First-principles data

At the GGA-PBEsol level, orthorhombic strontium tin titanium oxide (SrSn<sub>3</sub>Ti<sub>4</sub>O<sub>12</sub>) (Amm2) (at 12 GPa) shows a computed minimum vertical band gap of 0.717 eV.